DFT results

1. CoCu3Al (I4mm): SevenNet-l3i5 (machine-learned potential) (remark: doubtful: it relaxed to a cell whose proportions differ from the given one's by over 8%) elastic constant C11 115.5 GPa, elastic constant C12 152.1 GPa, elastic constant C13 120.9 GPa, elastic constant C33 216.6 GPa, elastic constant C44 69.91 GPa
2. SSe6TeW4 (P1, No. 1): HSE06+D3(BJ) volume 20.1 Å³ per atom
3. InPdSb4 (P4/mmm, No. 123): r2SCAN+rVV10 density of states within about 0.2 eV of the Fermi level 0.441 states/eV per atom
4. CdHfMgO4 (Imma, No. 74): r²SCAN mean electron mass 0.35 electron masses
5. AlIn6N5Sb2 (R3m, No. 160): GAM density of states within about 0.4 eV of the Fermi level 0.192 states/eV per atom
6. Mo4N4V (I4/m, No. 87): AM05 calculated band gap 0.00 eV
7. As4Ca3Sb2Sr3 (P-62m, No. 189): r²SCAN energy of formation -1.23 eV per atom
8. B7NSb6 (I-4m2, No. 119): PET-OMat-S (machine-learned potential) (remark: without LO-TO splitting) top optical phonon 688 cm⁻¹
9. CoFeMnNi (I-4m2, No. 119): MACE-MPA-0 (machine-learned potential) (remark: without LO-TO splitting) top optical phonon 234 cm⁻¹
10. Ni5V (Cmmm, No. 65), uniaxial strain ε = -1.5% along [001]: r²SCAN density of states within about 0.2 eV of the Fermi level 1.057 states/eV per atom, energy relative to the unstrained cell 1.230 meV/atom, uniaxial stress, positive in tension -2.472 GPa
11. Cd5Cu (P4/mmm, No. 123): WC (remark: doubtful: the k-mesh, or the interpolation on it, may be too coarse) density of states within about 0.2 eV of the Fermi level 0.381 states/eV per atom
12. Cr3Co (Pm-3n): PET-OMat-S (machine-learned potential) volume 11.2 Å³ per atom
13. Heusler Fe2MnSi, +3% equibiaxial strain in (001), other strain components zero: MS-B86bl (remark: doubtful: the reference from which the result counts may be unsound) energy relative to the unstrained cell 18.56 meV/atom
14. As4BeMgPbSn (P1, No. 1): r²SCAN (remark: doubtful: the gap is so narrow that the bands may be inverted) hole mass (harmonic mean over directions) 0.108 m_e
15. sodium thiophosphate (Pmn21, No. 31), keeping the Na3PSe4 lattice: PBEsol (remark: doubtful) hole mass (harmonic mean over directions) 3.068 m_e
16. YFe2NiGa4 (R-3m): r²SCAN bulk modulus 104 GPa
17. AlBr6Ti (R-3, No. 148): r²SCAN net moment 0.12 μB per atom
18. LaPt (P63/mmc): HSE06 volume 26.6 Å³ per atom
19. Ge5O16Si3 (P1, No. 1), under 3 GPa pressure: PBEsol (remark: doubtful) hole mass (harmonic mean over directions) 3.900 m_e
20. Al2Co2NiRu (P3m1, No. 156), under 2.5 GPa pressure: LDA (remark: doubtful) volume 11.2 Å³ per atom
21. In5N2P2Sb (R3m): PBEsol volume 22.6 Å³ per atom
22. GeN2V3 (P63/mmc, No. 194): SOGGA11 volume 11.0 Å³ per atom
23. C8H20AsLiO4 (C2/c, No. 15), under 12 GPa pressure: r2SCAN+D3(BJ) (remark: without LO-TO splitting) top optical phonon 3231 cm⁻¹
24. C11H17NO3 (P1), +1.5% uniaxial strain along [001]: r2SCAN+D3(BJ) (remark: doubtful) mean electron mass 4.91 electron masses